DFT results

| formula | space group | case | functional | remark | result | measured |
|---|---|---|---|---|---|---|
| gas-phase ion-pair process e⁻ + Fe(PF3)3 → Fe(PF3)2⁺ + PF3⁻ + e⁻ | - | - | r2SCAN-D4//ωB97X-D3(BJ) | not checked against measurements | thermochemical threshold energy at 0 K 8.72 eV | - |
| gas-phase formation of F⁻ and CHF2 from the loosely held adduct CHF3⁻ | - | - | ωB97M-V//ωB97X-D3(BJ) | not checked against measurements; the ion is at best metastable | dissociation energy at 0 K 1.16 eV | - |
| wurtzite GaN | P63mc, no. 186 | Ni in an interstitial position, charge +2, spin 1, about C3v symmetry, nucleus: Ga with 4 N at 1.94 to 1.99 Å, 3.79 Å from the atom with the most spin, mean of 3 alike | HSE | the isotropic part lacks core polarization | principal ⁶⁹Ga hyperfine value (smallest in size) 0.90 MHz; principal ⁶⁹Ga hyperfine value (middle in size) -0.94 MHz; principal ⁶⁹Ga hyperfine value (largest in size) -1.40 MHz | - |
| a-InGaZnO4 | - | O atom (bonded to 1 In and 2 Ga at 1.81 to 2.15 Å), quenched structure 4, no defects | HSE06 on r2SCAN geometries | such values missed their lab check; a learned potential made the glass | quadrupole coupling C_Q of ¹⁷O 5.46 MHz | - |
| amorphous 1:1:4 indium-gallium-zinc oxide | - | Zn atom (bonded to 4 O; 3.81 Å from the defect) at interstitial H (charge -1; as a hydroxyl; nearest metals Zn at 2.5 Å, In at 2.5 Å, Zn at 2.6 Å, Zn at 2.6 Å and In at 2.7 Å) | HSE06 on r2SCAN geometries | such values missed their lab check; a learned potential made the glass; it may ionize in a larger cell; metals trap two of the electrons, and in HSE06 such forms are almost never as stable as charge +1; includes a lasting rearrangement of the glass | quadrupole coupling C_Q of ⁶⁷Zn -26.2 MHz | - |
| hydroxylated β-Ga2O3(010) (5.8 terminal and 5.8 bridging OH/nm²) after adsorption of 4.4 HCl/nm² | - | removal of one surface atom as GaCl3(g), 1.37 nm² supercell | HSE06//r2SCAN+rVV10 | not checked against measurements; an upper bound | removal energy (at the easiest site found, with any ligands taken from the surface) 2.37 eV | - |
| O(2×2)/Ru(0001) surface with hcp-site O at 1/4 ML coverage | - | C atom (in C8H13Pt; bonded to 3 H and C) of the adsorbed product of the step Pt(MeCp)Me3 → Pt(MeCp)Me2* + Me*, 0.99 nm⁻² coverage | PBEsol ΔSCF on r2SCAN+rVV10 geometries | not checked against measurements; the product may have lower forms; the hole is probably overscreened in this small cell; a charge-transfer final state, so the main line may lie higher | core-level C 1s binding-energy shift (relative to C bonded to 3 H and C in gaseous Pt(MeCp)Me3, after adding the adsorbate-free surface's work function) 0.23 eV | - |
| TaB2 | P6/mmm, no. 191 | - | RPBE on r2SCAN geometries | - | formation energy -0.63 eV per atom | formation enthalpy = -209.2 kJ/mol (hexagonal, 298 K) |
| Co-doped monoclinic ZrO2 (P21/c) with Co on 3.12% of cation sites and charge-compensating vacancies on 1.56% of O sites | - | fully relaxed, single Zr31CoO63 SQS | r2SCAN+rVV10 | not checked against measurements | energy relative to the polar Pca21 phase -36.1 meV per formula unit | - |
| the gas-phase oxygen transfer WOF4 + CO → WF4 + CO2 | - | - | r2SCAN-D4//ωB97X-D3(BJ) | the same calculation in ωB97M-V missed its lab check on activation energies; the saddle lies below the separated products; part of the path wasn't followed, so the barrier may be higher; a far lower saddle may exist | transition-state enthalpy at 298 K (relative to the separated reactants, singlet path) 129.1 kJ/mol | - |
| PH* → H* + P* on Al-terminated RuAl(100) | - | - | r2SCAN+rVV10//rev-vdW-DF2 | not checked against measurements | reaction energy (each species adsorbed separately) -0.57 eV | - |
| Cr diffusion along the Σ5(310)[001] STGB in fcc Au | - | - | GGA-PBEsol | the same calculation in r2SCAN missed its lab check | activation energy including any defect formation (along [1-30]) 1.25 eV | - |
| a-Si3N4 surface bearing 4.3 NH2 groups and 4.3 NH groups per nm² | - | reaction N-H* + LaCp3 → N-La(C5H5)2* + CpH (LaCp3 = tris(cyclopentadienyl)lanthanum), 1.16 nm² supercell, gas pressure 10 Pa | transition-state theory on HSE06-D3(BJ)//r2SCAN+rVV10 | r2SCAN+rVV10 missed its lab check on sticking probabilities; crowded by its periodic images; its edge-sharing tetrahedra may be unusually reactive; one patch of a glass that a learned potential made; the slab has a lower form | log10 of the net rate per site in s⁻¹, ignoring competing reactions (150 °C) 3.0; log10 of the net rate per site in s⁻¹, ignoring competing reactions (250 °C) 4.0; log10 of the net rate per site in s⁻¹, ignoring competing reactions (350 °C) 4.0; log10 of the net rate per site in s⁻¹, ignoring competing reactions (450 °C) 3.6 | - |
| anatase TiO2 with 2 Dy for Ti and 1 O vacancy in 8 formula units | - | lowest arrangement found, stress-free | GGA-PBEsol | the same calculation in r2SCAN+rVV10 missed its lab check; the anatase cell is probably only metastable; the anatase cell is partly reconstructed; these methods wrongly put other TiO2 phases below rutile | energy relative to the rutile phase -94.1 meV per formula unit | - |
| layer of atomic N on the Pt(111) surface | - | nitrogen coverage 4.2 nm⁻² | r2SCAN+rVV10 on rescaled rev-vdW-DF2 geometries | the same calculation in rev-vdW-DF2 missed its lab check on pure metals; metastable, as a structure with two adatoms bonded lies lower | mean adsorption energy per N atom (N taken from gaseous NH3 minus 3/2 H2, negative if exothermic) 1.34 eV | - |
| bare Ru(0001) versus amorphous HfO2 with 6.7 OH per nm² | - | initial uptake of (ethylcyclopentadienyl)(pyrrolyl)ruthenium with no inhibitor, precursor at 10 Pa | transition-state theory on optB88-vdW//r2SCAN+rVV10 (no better than guessing on published processes) | r2SCAN+rVV10 missed its lab check on sticking probabilities; first steps on ideal surfaces, not a film's selectivity; one patch of a glass that a learned potential made; this approach missed its lab check on selectivity; uptake on HfO2 may be too high; uptake on Ru(0001) may be too high | log10 of the uptake rate on Ru(0001) over that on HfO2 (150 °C) 0.0 | - |
| hydroxylated monoclinic ZrO2(-111), with 4.5 bridging OH per nm² | - | Mo(C6H6)2 adsorbed, 1.33 nm² cell | transition-state theory on HSE06-D3(BJ)//r2SCAN+rVV10 | not checked against measurements; a structure isn't fully relaxed | Arrhenius activation energy of molecular desorption (250 °C) 0.97 eV; log10 of the rate constant of molecular desorption in s⁻¹ (150 °C) 4.8; log10 of the rate constant of molecular desorption in s⁻¹ (250 °C) 7.1; log10 of the rate constant of molecular desorption in s⁻¹ (350 °C) 8.6; log10 of the rate constant of molecular desorption in s⁻¹ (450 °C) 9.6 | - |
| the reaction Rh(CH3CH(CH2)CH3)F* → Rh(CH3CH(CH2)CH3)* + F* on Al/Rh-terminated RhAl(110) | - | - | harmonic transition-state theory on RPBE//rev-vdW-DF2 | - | log10 of the forward rate constant in s⁻¹ (200 °C) 12.2; log10 of the forward rate constant in s⁻¹ (300 °C) 12.4; log10 of the forward rate constant in s⁻¹ (400 °C) 12.4; log10 of the backward rate constant in s⁻¹ (300 °C, per site at unit coverages) 6.2 | - |
| gaseous NiCl2(NH3) | - | name: amminedichloronickel | r2SCAN-D4//ωB97X-D3(BJ) | not checked against measurements | vertical ionization energy 9.35 eV; vertical electron affinity 1.70 eV; adiabatic electron affinity 1.73 eV; anion vertical detachment energy 1.92 eV | - |
| gas-phase dissociative electron attachment e⁻ + GeH3(tBu) → GeH2(tBu)⁻ + H | - | - | r2SCAN-D4//ωB97X-D3(BJ) | not checked against measurements | thermochemical threshold energy at 0 K 1.94 eV | - |
| 4H-SiC | P63mc, no. 186 | defect pair of a C interstitial and B on the C site, 4H polytype, charge 0, spin 1/2, on the quasi-cubic site of C, about Cs symmetry, nucleus: B with 1 C at 1.39 Å and 2 Si at 1.87 to 1.90 Å, part of the defect, 1.39 Å from the atom with the most spin | PBEsol on HSE06 geometries | this charge is never the stable one | isotropic ¹¹B hyperfine coupling a -12.2 MHz; axial ¹¹B hyperfine coupling b (A∥ = a + 2b) 7.41 MHz; quadrupole coupling eQVzz/h of ¹¹B 5.01 MHz; net spin on the atom (in its Voronoi cell) 0.084 electrons | - |
| aqueous complexation reaction [Fe(H2O)6]³⁺ + F⁻ = [FeF(H2O)5]²⁺ + H2O | - | - | ωB97M-V/SMD//B3LYP-D4 with 12 explicit outer waters | this method missed its lab check; the method's mean absolute error on like measurements is 1.8 log units | log10 of the binding constant at 25 °C 3.0; standard Gibbs energy of reaction at 25 °C -17.4 kJ/mol | - |
| θ-Al2O3 | - | oxygen–aluminum divacancy, charge 0, spin 1/2, on the Al site with 4 O at a mean 1.77 Å and the O site with 3 Al at a mean 1.83 Å, about Cs symmetry, nucleus: Al with 4 O at 1.73 to 1.80 Å, 3.37 Å from the atom with the most spin, mean of 2 alike | HSE | the isotropic part lacks core polarization | isotropic ²⁷Al hyperfine coupling a -0.51 MHz; axial ²⁷Al hyperfine coupling b (A∥ = a + 2b) 0.48 MHz | - |
| TiN(100) (clean surface) | - | S atom (in F2S, which has no bond to the surface; bonded to 2 F) of reacted SF6 (split into F2S (with no bond to the surface) and 4 × F (on Ti)), 0.86 nm⁻² coverage | r2SCAN on r2SCAN+rVV10 geometries | other products may be lower; a charge-transfer final state, so the main line may lie higher | Bader charge of S (with the core hole, counting its charge) 1.09 e; adsorbate's gain of Bader electrons with the core hole (which overstates the charge transfer) 0.89 | - |